Computed values

Compound  Symmetry  System  Method  Surface energy σ [J m-2]
C12H10Cl3N2Sb  No. 2  (1-10) surface, top layer H, then Cl  r2SCAN+rVV10  0.15
UFe3B2  P6/mmm  (0001) surface, ending in half a plane of Fe over UB2  r2SCAN  2.89
Ba2PdO3  No. 71  (110) surface, top layer half a layer of O, then Ba2PdO2  r2SCAN  0.87
Ga3O3(PO4)  R3m  (11-20) surface, ending in GaO over O  r2SCAN  1.94
Mg3PdAu2Ga3  No. 189  (10-10) surface, top layer Mg, then Au  r2SCAN  1.12
Sr6Ge5N2  No. 59  (011) surface, top layer Sr, then Ge  r2SCAN  0.90
MgBe2N2  No. 164  (10-12) surface, top layer N, then Be  r2SCAN  1.83
Mn2AlC  P63/mmc  (10-10) surface, ending in Al (out of Mn2Al) over 2 Mn (out of Mn2Al) and 2 C  r2SCAN  1.71
YRu2Si2  No. 139  (103) surface, top layer Ru, then Si  r2SCAN  1.83
Gd2Zn(SO4)2(TeO3)2  No. 2  (011) surface, top layer O, then half a layer of S2O2, O, O and Gd  r2SCAN  0.60
SrAu2SiSe4  No. 23  (001) surface, top layer 2 Se, then SrAu2Si  r2SCAN+rVV10  0.21
half-Heusler NbRuSb  -  (100) surface, top layer half a layer of Ru, then NbSb  r2SCAN  2.20
β-PdZn  No. 123  (100) surface, top layer half a layer of Pd, then Zn  r2SCAN  1.71
Mo6SbS8  No. 148  (01-12) surface, top layer S, then half a layer of S and Mo  r2SCAN  0.50
BiRuSbO6  No. 163  (10-12) surface, top layer 2 O, then 2 O and RuSb  r2SCAN  0.78
Li3Ga(BO3)2  P-1  (100) surface, ending in O over Li2B, O and O  r2SCAN  0.59
PtIn6Ga2O8  No. 225  (110) surface, top layer half a layer of In, then 2 O  r2SCAN  0.89
BaLaCuSe3  No. 62  (001) surface, top layer Ba, then Se  r2SCAN+rVV10  0.72
MgNiO3  No. 148  (10-14) surface, top layer O, then 2 O  r2SCAN+U  1.62
Sc6NiTe2  No. 189  (10-10) surface, top layer Sc, then Te  r2SCAN  0.83
HfTi2Pd4Sb4  I-42m  (101) surface, ending in half a plane of Sb over Pd  r2SCAN  1.31
monazite-type BiAsO4  -  (011) surface, top layer O, then O and BiAs  r2SCAN  0.43
YScO3  No. 148  (0001) surface, top layer Sc, then 3 O  r2SCAN  1.71
SrRh5As2  No. 71  (103) surface, top layer As, then 2 Rh  r2SCAN  1.31
SrPb  No. 63  (110) surface, top layer Sr, then Pb  r2SCAN  0.70
CoRhAs  No. 62  (001) surface, top layer Rh, then As  r2SCAN  1.48
Ca2BiPtO6  P21/c  (111) surface, ending in O over 3 O, O and Ca  r2SCAN  0.97
PbPtF6  No. 166  (01-12) surface, top layer F, then 2 F  r2SCAN  0.44
CsNb(PO4)2  C2/m  (101) surface, ending in O over O and 2 O  r2SCAN  0.59
TiNbSbO6  P-1  (01-1) surface, ending in O (out of NbO) over O, O, Nb (out of NbO) and Sb  r2SCAN  0.77
CaCo2As2  No. 139  (101) surface, top layer half a layer of Ca, then Co  r2SCAN  1.29
LiSr2Al(CN2)4  No. 15  (001) surface, top layer half a layer of N, then C  r2SCAN  0.47